Calculated properties

MgZnSe2 (magnesium zinc selenide) in #115, interstitial sodium atom, an ordered alloy by r2SCAN+rVV10 with HSE06 band edges + a hydrogenic model with r2SCAN's band mass (remark: a lower state may be missing; the host's gap may be too narrow) → E(0/+1) - E_VBM 2.90 eV, E_CBM - E(0/+1) 0.04 eV
zircon (ZrSiO4), substitutional nitrogen on the oxygen site, net spin 1 μB at charge 0 and 0 μB at charge -1 by HISS (remark: this method missed its lab check) → E(-1/0) - E_VBM 3.24 eV, E_CBM - E(-1/0) 4.18 eV
4H-SiC, complex of substitutional nitrogen on the carbon site and substitutional oxygen on the carbon site, on the hexagonal site of C and the quasi-cubic site of C, net spin 1 μB at charge 0 and 0 μB at charge -1, in a metastable form at charge 0 by r2SCAN (remark: one charge is never the lowest (negative U); it has rearranged away from the named sites; this method missed its lab check) → E(-1/0) - E_VBM 2.35 eV, E_CBM - E(-1/0) 0.25 eV
HfZrO4 in Pc, N on O's site, on the O site with 2 Hf + 2 Zr neighbours at a mean 2.19 Å, net spin 1 μB at charge +4 and 0 μB at charge +3 by r2SCAN (remark: it has rearranged away from the named sites; one charge is never the lowest (negative U); this method missed its lab check) → E(+3/+4) - E_VBM 0.35 eV, E_CBM - E(+3/+4) 4.11 eV
single interstitial Ge atom in a-Si4O5N2, mean over cells' lowest sites by HSE06 on r2SCAN geometries (remark: not checked against measurements; a learned potential made the glass) → E(0/+2) - E_VBM 2.23 eV
2H-AlN, complex of substitutional boron on the aluminum site and substitutional calcium on the aluminum site, in its lowest form at each charge by HSE06 (remark: not checked against measurements) → E(0/+1) - E_VBM 0.49 eV, pressure coefficient of ε(+1/0) − E_V 0 meV/GPa, pressure coefficient of the depth of the (+1/0) charge transition level below the conduction band edge 43 meV/GPa
monoclinic ZrO2, complex of substitutional nitrogen on the oxygen site and substitutional scandium on the zirconium site, in its lowest form at each charge by r2SCAN (remark: the spin is unsure; not checked against measurements) → E(+1/+2) - E_VBM 0.95 eV, pressure coefficient of ε(+2/+1) − E_V 9 meV/GPa, pressure coefficient of the depth of the (+2/+1) charge transition level below the conduction band edge -8 meV/GPa
θ-Al2O3, aluminum monovacancy, on the Al site with 4 O neighbours at a mean 1.77 Å, net spin 2 μB at charge -1 and 1 μB at charge -2, in a metastable form at charge -2 by DD-r2SCAN → E(-2/-1) - E_VBM 3.71 eV, E_CBM - E(-2/-1) 4.94 eV
β-Si3N4, interstitial boron atom by DD-RSH-CAM (remark: a lower state may be missing; the guest may have taken a host atom's site; this method missed its lab check) → E(0/+1) - E_VBM 4.14 eV, E_CBM - E(0/+1) 2.73 eV
wurtzite GaN in #186, complex of substitutional zinc on the gallium site and an interstitial fluorine atom, in its lowest form at each charge by DD-r2SCAN (remark: the pair may not be bound; not checked against measurements) → E(-2/-1) - E_VBM 1.72 eV, pressure coefficient of ε(-1/-2) − E_V -5 meV/GPa, pressure coefficient of the depth of the (-1/-2) charge transition level below the conduction band edge 42 meV/GPa
c-BN, interstitial silver atom by DD-RSH-CAM (remark: a lower state may be missing; not converged with the cell's size; less sure for a partly filled d or f shell; the guest may have taken a host atom's site; this method missed its lab check) → E(+1/+2) - E_VBM 1.47 eV, E_CBM - E(+1/+2) 5.07 eV, E(-1/+1) - E_VBM 3.38 eV, E_CBM - E(-1/+1) 3.16 eV, E(-3/-1) - E_VBM 6.17 eV, E_CBM - E(-3/-1) 0.38 eV
quartz (SiO2) in #154, complex of substitutional carbon on the oxygen site and an interstitial potassium atom, net spin 1 μB at charge +2 and 2 μB at charge +1, in a metastable form at charge +1 by r2SCAN (remark: it has rearranged away from the named sites; this method missed its lab check) → E(+1/+2) - E_VBM 0.80 eV, E_CBM - E(+1/+2) 5.81 eV
normal spinel Al2MgO4, substitutional antimony on the magnesium site by HSE06 (remark: the host's gap may be too narrow) → E(+2/+3) - E_VBM 2.38 eV, E_CBM - E(+2/+3) 4.81 eV, E(+1/+2) - E_VBM 2.76 eV, E_CBM - E(+1/+2) 4.42 eV, E(0/+1) - E_VBM 5.40 eV, E_CBM - E(0/+1) 1.78 eV
CaF2 in Fm-3m, interstitial Pt by DD-RSH-CAM (remark: a lower state may be missing; the guest may have taken a host atom's site; spin-orbit coupling matters here, and is left out; less sure for a partly filled d or f shell; the host's gap may be too wide; this method missed its lab check) → E(+2/+3) - E_VBM 5.10 eV, E_CBM - E(+2/+3) 8.24 eV
InAlP2 (indium aluminum phosphide) in #115, substitutional lead on the aluminum site by G0W0 from r2SCAN + r2SCAN relaxation energies (remark: spin-orbit coupling matters here, and is left out; not converged with the cell's size; not checked against measurements) → E(0/+1) - E_VBM 1.48 eV, E(-1/0) - E_VBM 1.87 eV
antiferroelectric ZrPbO3, interstitial platinum atom by G0W0 from r2SCAN + r2SCAN relaxation energies (remark: a lower state may be missing; spin-orbit coupling matters here, and is left out; less sure for a partly filled d or f shell; a charge may not be stable; the host's gap is unsure; not converged with the cell's size; not checked against measurements) → E(+3/+4) - E_VBM 0.95 eV, E(+2/+3) - E_VBM 1.05 eV
zincite (ZnO), complex of substitutional nitrogen on the oxygen site and a zinc monovacancy, net spin 1 μB at charge 0 and 2 μB at charge -1, in a metastable form at charge 0 by HSE06 (remark: one charge is never the lowest (negative U); may be a broken-symmetry spin state) → E(-1/0) - E_VBM 0.73 eV, E_CBM - E(-1/0) 1.81 eV
InAl3P4 (indium aluminum phosphide) in #215, substitutional rhenium on the indium site, an ordered alloy by G0W0 from r2SCAN + r2SCAN relaxation energies (remark: spin-orbit coupling matters here, and is left out; less sure for a partly filled d or f shell; the host's gap may be too narrow; not converged with the cell's size; not checked against measurements) → E(0/+1) - E_VBM 1.09 eV, E(-1/0) - E_VBM 2.32 eV
stibnite Sb2S3, substitutional potassium on the antimony site, on the 4c site with 6 S neighbours at a mean 2.84 Å by r2SCAN+rVV10 with HSE06 band edges → E(-2/0) - E_VBM 0.50 eV, E_CBM - E(-2/0) 1.32 eV
Mg3CdTe4 (magnesium cadmium telluride) in #215, substitutional iridium on the magnesium site, an ordered alloy by HSE06 (remark: spin-orbit coupling matters here, and is left out; less sure for a partly filled d or f shell; a charge may not be stable; the host's gap may be too narrow) → E(+1/+2) - E_VBM 0.20 eV, E_CBM - E(+1/+2) 2.56 eV
zincblende GaP in #216, substitutional zirconium on the gallium site, net spin 1 μB at charge 0 and 2 μB at charge -1 by DD-r2SCAN → E(-1/0) - E_VBM 1.95 eV, E_CBM - E(-1/0) 0.40 eV
rutile MgF2 in P42/mnm, interstitial Au by G0W0 from r2SCAN + r2SCAN relaxation energies (remark: a lower state may be missing; spin-orbit coupling matters here, and is left out; less sure for a partly filled d or f shell; an unsure finite-size correction; the host's gap may be too narrow; the guest may have taken a host atom's site; not converged with the cell's size; not checked against measurements) → E(+1/+2) - E_VBM 4.60 eV
Al2SbAs in P-4m2, interstitial Mo, an ordered alloy by HSE06 (remark: a lower state may be missing; spin-orbit coupling matters here, and is left out; less sure for a partly filled d or f shell; this method missed its lab check) → E(0/+1) - E_VBM 0.83 eV, E_CBM - E(0/+1) 0.51 eV
Zn-for-Sn substitution with an adjacent S vacancy in isolated monolayer 1T-SnS2 by r2SCAN+rVV10+SOC (remark: one charge is never the lowest in HSE06 (negative U); such values missed their lab check) → E(0/+1) - E_VBM 0.14 eV, E_CBM - E(0/+1) 1.81 eV, (+1/0) transition level referenced to vacuum -6.97 eV